Calculated properties

OFR2 predicts that TiCoIrAl in Pmmm (at the lattice parameters of TiCoNiAl) has a density of states within about 0.2 eV of the Fermi energy of 0.365 states/eV per atom, a ⟨v_F⟩ of 3.854 10⁵ m/s, a spin polarization around the Fermi energy of 74.80 % and a maximum spin magnetic moment on a single atom of 0.922 μB. HSE06 gives Rh3NiGa2 in P-3m1 a density of states within about 0.2 eV of the Fermi energy of 0.181 states/eV per atom, a spin polarization around the Fermi energy of -15.19 %, a modulus of rigidity (Hill average) of 102.1 GPa, a polycrystalline Young's modulus (Hill) of 263.5 GPa, a single-crystal elastic constant C11 of 352.7 GPa and a single-crystal elastic constant C12 of 140.6 GPa. HSE06 predicts that RhIn2 in P4/mmm (at the lattice parameters of CoIn2) has a density of states within about 0.2 eV of the Fermi energy of 0.322 states/eV per atom and a ⟨v_F⟩ of 10.87 10⁵ m/s. r²SCAN+SOC gives RuO2 in P42/mnm (under biaxial strain of -0.75% in the (001) plane) a density of states within about 0.2 eV of the Fermi energy of 0.493 states/eV per atom, a strain energy of 1.601 meV atom⁻¹ and a mean in-plane normal stress in the tension-positive convention of -3.418 GPa.